Simulation summary

free pair of neutral scandium and iodine atoms, lowest potential curve found, separated-atom asymptote set to zero; scalar-relativistic LDA (remark: not checked against measurements); interaction energy at a separation of 0.6 Å 1049.7 eV; interaction energy at a separation of 0.7 Å 621.4 eV; interaction energy at a separation of 0.8 Å 394.0 eV; interaction energy at a separation of 0.9 Å 262.7 eV; interaction energy at a separation of 1 Å 178.7 eV; interaction energy at a separation of 1.1 Å 121.4 eV